HSE06 run on KHS [P21/m], -1.2% (001) biaxial strain finished: computed energy band gap = 4.45 eV
PBEsol run on AuK2I [Fm-3m] finished: computed energy band gap = 2.36 eV
LDA run on Al2Ga2Sb3P7 [Imm2] finished: computed energy band gap = 0.00 eV
HSE06 run on Ti3Zr3Ge2As [P-62m], +1% (0001) biaxial strain finished: computed energy band gap = 0.00 eV
HSE06 run on Zn4BeSeTe4 [Imm2], +1.5% (001) biaxial strain finished: computed energy band gap = 2.33 eV
B3LYP run on ZnAg2SiSTe3 [Cm], using the Ag2CdSiSTe3 cell parameters finished: computed energy band gap = 1.01 eV
PBEsol run on TiMg2GeO6 [C2/m], using the Mg2SiGeO6 cell parameters finished: computed energy band gap = 2.02 eV
HSE06 run on PbS2 [I4/mcm], using the PbSe2 cell parameters finished: computed energy band gap = 0.73 eV
r2SCAN run on Ba2N2F [C2/c], +1% (001) biaxial strain finished: computed energy band gap = 0.00 eV
HSE06 run on cubic BAs [F-43m], +1.6% uniaxial strain along [110], other dimensions held finished: computed energy band gap = 1.73 eV; vs lab value: unstrained BAs (zincblende, F-43m): band gap 1.82 eV
HSE06 run on Bi2Sb2STe5 [R3m] finished: computed energy band gap = 0.68 eV
LDA run on TiMoRu6 [P4/mmm] finished: computed energy band gap = 0.00 eV
LDA run on In4Al2As3Bi3 [P3m1] finished: computed energy band gap = 0.00 eV
HSE06 run on Ag2SI4 [I4/m] finished: computed energy band gap = 2.28 eV
PBEsol run on ZnMgGeO4 [Imma] (remark: doubtful: two programs disagree under PBEsol) finished: computed energy band gap = 2.32 eV
HSE06 run on Ba4Bi2O [I4mm] finished: computed energy band gap = 1.12 eV
r2SCAN run on SnSiGe2 [Pmm2], -0.8% uniaxial strain along [100] finished: computed energy band gap = 0.00 eV
HSE06 run on LaRhPdAu [Pmmm] finished: computed energy band gap = 0.00 eV
HISS+SOC run on K2SrSnTe4 [I-42m], +1.5% uniaxial strain along [100] finished: computed energy band gap = 1.88 eV
HSE06 run on MnIrTe [F-43m] finished: computed energy band gap = 0.00 eV
TASK run on Hf2SnS6 [C2/m] finished: computed energy band gap = 1.49 eV
mTASK run on Ge3O4 [P21/c], uniaxially strained by +0.75% along [001] finished: computed energy band gap = 3.54 eV
HSE06 run on GaScIn2N4 [Cm] finished: computed energy band gap = 2.20 eV
DD-r2SCANH run on Zn2Hg2SeS3 [P1] finished: computed energy band gap = 1.83 eV
GW (G0W0@r2SCAN) run on AuRb2H5 [I4mm], +2.4% (001) biaxial strain finished: computed energy band gap = 3.79 eV
LDA run on Cs2P2SO5 [Imm2], -2% (001) biaxial strain finished: computed energy band gap = 3.91 eV
LDA run on In2Ga3N4Sb [Cm] finished: computed energy band gap = 0.00 eV
HSE06 run on V2TiC [Cmcm] finished: computed energy band gap = 0.00 eV
HSE06 run on Mg2C3 [C2/m] finished: computed energy band gap = 2.35 eV
HSE06 run on MgLiKS2 [I-4m2] finished: computed energy band gap = 4.20 eV
HSE06 run on PbFe3Sb2 [P-6m2] finished: computed energy band gap = 0.00 eV
HSE06 run on chalcopyrite CdSiAs2 [I-42d] finished: computed energy band gap = 1.50 eV; vs lab value: band gap 1.55 eV (chalcopyrite, 298 K, direct)